Computed values

Crystal & Space group & Case & Theory & Remark & Result \\
\hline
4H-carborundum & - & complex formed by a Ga atom occupying a Si lattice site and an interstitial H atom, in its lowest form at each charge & DD-r2SCAN & the pair may not be bound; not checked against measurements & algebraically smallest eigenvalue of P$_{ij}$, the elastic dipole tensor, in the -2 charge state with E$_{F}$ at the valence-band edge (positive if the crystal expands) 6.5 eV; middle of the three eigenvalues of the elastic dipole P, charge state q = -2, Fermi level pinned at the VBM, P > 0 for expansion 7.2 eV; maximum eigenvalue of the elastic dipole tensor P$_{ij}$ for q = -2 and E$_{F}$ = E$_{VBM}$ (positive = expansive) 19.1 eV \\
HfZrO4 & Pc & Sc on Hf's site next to W on Hf's site, an ordered alloy, in its lowest form at each charge & r2SCAN & the supercell may bias an open shell's anisotropy; not checked against measurements & algebraically smallest eigenvalue of P$_{ij}$, the elastic dipole tensor, in the -1 charge state with E$_{F}$ at the valence-band edge (positive if the crystal expands) -4.6 eV; middle of the three eigenvalues of the elastic dipole P, charge state q = -1, Fermi level pinned at the VBM, P > 0 for expansion -1.0 eV; maximum eigenvalue of the elastic dipole tensor P$_{ij}$ for q = -1 and E$_{F}$ = E$_{VBM}$ (positive = expansive) -0.1 eV \\